DFT results

Im-3m V(100) on Pm-3m CsPbF3(100) | r2SCAN+rVV10 | shortest distance across: 1.92 Å | interface dipole: 0.399 eV
Cmcm DyCl3(001) on Fd-3m ZnGa2O4(100) | r2SCAN+rVV10 | shortest distance across: 2.15 Å | interface dipole: 0.174 eV
TiW(100) [bcc (100)] on PtO2(110) | r2SCAN+rVV10 | shortest distance across: 1.88 Å | interface dipole: -3.62 eV
IrSi(010) on As2S3(010) | r2SCAN+rVV10 | shortest distance across: 2.16 Å | interface dipole: -0.162 eV
Sr(0001) on BaF2(111) | r2SCAN+rVV10 | shortest distance across: 2.47 Å | interface dipole: 1.55 eV
P63/mmc TaS2(0001) on C2/m Zn2V2O7(110) | r2SCAN+rVV10 | shortest distance across: 2.98 Å | interface dipole: -0.131 eV
NdZn(110) on ScAl3N4(010) [wurtzite (11-20)] | r2SCAN+rVV10 | shortest distance across: 2.08 Å | interface dipole: 0.453 eV
Al(100) on RuAl2(001) | r2SCAN+rVV10 | shortest distance across: 2.53 Å | interface dipole: -0.0598 eV